{"formula": "intermetallic MgLaTl", "sg": "P-62m, No. 189", "xc": "PBEsol", "remark": "doubtful: it includes the strain energy of another functional's geometry", "formation enthalpy [eV/atom]": -0.43}
{"formula": "titanium vanadium silicide (Ti3VSi4)", "sg": "Pmmm, No. 47", "xc": "MACE-MPA-0 (machine-learned potential)", "formation enthalpy [eV/atom]": -0.47}
{"formula": "Mg2ZnO3", "sg": "I4/mmm", "xc": "MACE-MPA-0 (machine-learned potential)", "formation enthalpy [eV/atom]": -2.37}
{"formula": "yttrium scandium gallium oxide (YScGa2O6)", "sg": "R3, No. 146", "xc": "PBE", "remark": "doubtful: it includes the strain energy of another functional's geometry", "formation enthalpy [eV/atom]": -2.59}
{"formula": "S7 Sb8 Se2 Te3", "sg": "Pm, No. 6", "xc": "PBEsol+D3", "remark": "doubtful: it includes the strain energy of another functional's geometry", "formation enthalpy [eV/atom]": -0.26}
{"formula": "GeAsSe", "sg": "Pnna", "xc": "LDA", "remark": "doubtful: it includes the strain energy of another functional's geometry", "formation enthalpy [eV/atom]": -0.12}
{"formula": "beta-TaNO", "xc": "SevenNet-l3i5 (machine-learned potential)", "formation enthalpy [eV/atom]": -1.94}
{"formula": "rhombohedral Ca3SiO5", "sg": "R3m", "xc": "r2SCAN", "remark": "doubtful: it includes the strain energy of another functional's geometry", "formation enthalpy [eV/atom]": -3.27, "measured": "formation enthalpy -2929 kJ/mol (hatrurite, 298 K)"}
{"formula": "KLiNb2O6", "sg": "R3", "xc": "PBEsol", "formation enthalpy [eV/atom]": -2.61}
{"formula": "CuInW2O8", "sg": "C2/c", "xc": "PBEsol", "formation enthalpy [eV/atom]": -1.85}
{"formula": "ordered Mg0.5Cd0.5Se", "sg": "P3m1, No. 156", "xc": "SCAN", "remark": "doubtful: it includes the strain energy of another functional's geometry", "formation enthalpy [eV/atom]": -1.06}
{"formula": "WC-type ZrS", "xc": "PW91", "remark": "doubtful: it includes the strain energy of another functional's geometry", "formation enthalpy [eV/atom]": -1.77}
{"formula": "niobium oxide (Nb2O5)", "sg": "Pmmn, No. 59", "xc": "MACE-MPA-0 (machine-learned potential)", "formation enthalpy [eV/atom]": -2.74, "measured": "Nb2O5 (phase not stated): formation enthalpy -463.2 kcal/mol (298 K)"}
{"formula": "Bi3 Sb1 Te6", "sg": "Cm, No. 8", "xc": "r2SCAN", "remark": "doubtful: it includes the strain energy of another functional's geometry", "formation enthalpy [eV/atom]": -0.21}
{"formula": "PdTaNbS6", "sg": "Cm", "xc": "PBE+D3(BJ)", "formation enthalpy [eV/atom]": -0.96}
{"formula": "Cs2Pb2Br3Cl3", "sg": "Fmmm", "xc": "r2SCAN+D3(BJ)", "remark": "doubtful: it includes the strain energy of another functional's geometry", "formation enthalpy [eV/atom]": -1.73}
{"formula": "copper silver bromide (CuAg3Br4)", "sg": "P-43m, No. 215", "xc": "vdW-DF-cx", "formation enthalpy [eV/atom]": -0.41}
{"formula": "zirconium iodide (ZrI4)", "sg": "P2/c, No. 13", "xc": "PW91", "remark": "doubtful: it includes the strain energy of another functional's geometry", "formation enthalpy [eV/atom]": -1.11, "measured": "ZrI4 (phase not stated): formation enthalpy -115.1 kcal/mol (single crystal, 298.15 K)"}
{"formula": "cesium thallium tin chloride (Cs3TlSn2Cl12)", "sg": "P-4m2, No. 115", "xc": "r2SCAN", "formation enthalpy [eV/atom]": -1.66}
{"formula": "Ti2SiGe", "sg": "Pmma", "xc": "r2SCAN", "formation enthalpy [eV/atom]": -0.45}
{"formula": "Ge6 Hf2 Ni3 Pt3 Zr4", "sg": "P-4m2, No. 115", "xc": "LDA", "remark": "doubtful: it includes the strain energy of another functional's geometry", "formation enthalpy [eV/atom]": -0.92}
{"formula": "Ba1 O6 Sn1 Sr1 Zr1", "sg": "P42/mmc, No. 131", "xc": "MACE-MPA-0 (machine-learned potential)", "formation enthalpy [eV/atom]": -2.85}
{"formula": "L12 AuCu3", "sg": "Pm-3m, No. 221", "xc": "PBE+D3(BJ)", "remark": "doubtful: it includes the strain energy of another functional's geometry", "formation enthalpy [eV/atom]": -0.02, "measured": "formation enthalpy -26.8 kJ/mol (L12)"}
{"formula": "C8 Ge1 Si10 Sn1", "sg": "P1, No. 1", "xc": "PBE", "formation enthalpy [eV/atom]": 0.24}
{"formula": "zirconium tantalum iridium silicide (ZrTaIr2Si2)", "sg": "Pmn21, No. 31", "xc": "PET-OMat-S (machine-learned potential)", "formation enthalpy [eV/atom]": -0.96}
{"formula": "intermetallic PtAg", "sg": "P-6m2, No. 187", "xc": "PET-OMat-S (machine-learned potential)", "formation enthalpy [eV/atom]": -0.05}
{"formula": "gallium arsenide (GaAs)", "xc": "MACE-MPA-0 (machine-learned potential)", "formation enthalpy [eV/atom]": -0.35, "measured": "formation enthalpy -17 kcal/mol (298 K)"}
{"formula": "S1 Te1 W1", "sg": "R3m, No. 160", "xc": "PBE+D3(BJ)", "formation enthalpy [eV/atom]": -0.45}
{"formula": "ordered HgS0.5Se0.5", "sg": "P63mc, No. 186", "xc": "PET-MAD-S 1.6 (machine-learned potential)", "formation enthalpy [eV/atom]": -0.23}
{"formula": "intermetallic NiAl4", "sg": "I4/m, No. 87", "xc": "PBE", "formation enthalpy [eV/atom]": -0.18}
{"formula": "silver indium selenide (AgInSe2)", "sg": "P4/nmm, No. 129", "xc": "PBEsol", "formation enthalpy [eV/atom]": -0.28, "measured": "AgInSe2 (I-42d): formation enthalpy -241.8 kJ/mol"}
{"formula": "lead zirconium hafnium oxide (Pb3ZrHf2O9)", "sg": "Amm2, No. 38", "xc": "PBEsol", "formation enthalpy [eV/atom]": -2.63}